Compound & Space group & Functional & Remark & Enthalpy of formation [eV atom⁻¹] & measured \\
\hline
Ta2W2Mo & I4mm & DFT (r2SCAN) & - & -0.14 & - \\
Cu1 Rh1 Ta1 Zn1 & I-4m2, tetragonal & SevenNet-l3i5 (machine-learned potential) & - & -0.27 & - \\
Al4 Au4 Nb1 V3 & C2/m, monoclinic & DFT (PBEsol) & not the ground state & -0.25 & - \\
2H-VTe2 & P63/mmc & vdW-DF2 & - & -0.22 & - \\
Pt2 Ta1 & Immm, orthorhombic & PET-OMat-S (machine-learned potential) & - & -0.76 & - \\
ruthenium monosilicide & Pnma, orthorhombic & optB88-vdW & doubtful: it includes the strain energy of another functional's geometry & -0.45 & RuSi (phase not stated): formation enthalpy -84.098 kJ/mol, or -0.43581 eV/atom \\
Nb1 Rh1 Ta2 & P4/mmm, tetragonal & DFT (r2SCAN) & - & -0.29 & - \\
Au1 Ca1 Sb1 Sr1 & F-43m, cubic & DFT (LDA) & - & -0.95 & - \\
Cs3 Na1 Se1 & Pm-3m, cubic & hybrid DFT (HSE06) & - & -0.64 & - \\
Ni5Pb & Cmmm & DFT (PBEsol) & - & 0.13 & - \\
C1 Si1 W2 & Pmc21, orthorhombic & hybrid DFT (HSE06) & - & 0.22 & - \\
As2 Cs3 Cu2 Rb1 & Pm, monoclinic & vdW-DF2 & - & -0.53 & - \\
Al3 Cu2 La1 & P6/mmm, hexagonal & DFT (r2SCAN) & - & -0.49 & - \\
YScGa2N4 & P4/mmm & PET-OMat-S (machine-learned potential) & - & -0.77 & - \\
Rb2KInI3Br & Pm & hybrid DFT (HSE06) & - & -1.47 & - \\
Ca2 O3 Zn1 & Pnma, orthorhombic & DFT (r2SCAN) & - & -2.64 & - \\